(001)-stacked superlattice of perovskite-structured BaTiO3 and BaZrO3, 3 and 1 cation planes in turn, stress-free; GGA-PBEsol (remark: not checked against measurements); total energy minus the combined energy of 0.75 BaTiO3 and 0.25 BaZrO3, each in the perovskite structure: 33.0 meV per formula unit